diplatinum silicide (I4/mmm, #139), freestanding 0.8-nm-diameter nanowire oriented along the [110] direction, 18-atom Pt<sub>12</sub>Si<sub>6</sub> repeat unit
functional: r2SCAN meta-GGA
fractional coordination loss 1 − ⟨Z⟩/Z<sub>bulk</sub> of the ideal cut (neighbors within 2.97 Å): 28 %
proportion of under-coordinated atoms in the unrelaxed, as-cut geometry: 83 %